Simulation summary

Au3Cu (space group C2/m, No. 12), platinum substitutional on gold (site 2 of 3), 1 in 24 / hybrid DFT (HSE06) / density of states within about 0.4 eV of the Fermi level 0.232 states/eV per atom
AuAl (space group Pnma, No. 62), silver substitutional on gold, 6.25% Ag / hybrid DFT (HSE06) (remark: doubtful: the cells may differ in a second way, such as a distortion that only some of them made, so their differences needn't come from the stated change) / density of states within about 0.4 eV of the Fermi level 0.196 states/eV per atom
NaAlP2Se6 (space group C2, No. 5) / vdW-DF3-opt2 / electron effective mass 0.28 electron masses
TaNbMoWSe8 (space group Pm, No. 6) / rev-vdW-DF2 / formation energy -0.72 eV per atom
SnSiGe4C2 (space group Pm, No. 6) / DFT (r2SCAN) / mean distance from Si to its nearest neighbour 1.931 Å / mean distance from Ge to its nearest neighbour 2.212 Å
Ru3CoNi2Al6 (space group Amm2, No. 38), neutral aluminum vacancy defect (next to 6 Al, 2 Co, 4 Ni and 2 Ru), 24-atom cell / DFT (r2SCAN) / mean outward shift of the defect site's first shell of neighbours -0.024 Å / largest shift of a host atom 0.083 Å
Ta2NbC3(001) surface (space group Cmcm, No. 63), 8.9 Å film / DFT (r2SCAN) / mean distance to the nearest neighbour 2.132 Å / distance between the film's outermost nuclei 6.830 Å / shortest distance between two atoms 2.032 Å
Cs2NaVO4 (space group P21/m), (010) surface, 12.3 Å film / r2SCAN+D3(BJ) / ionization energy 5.29 eV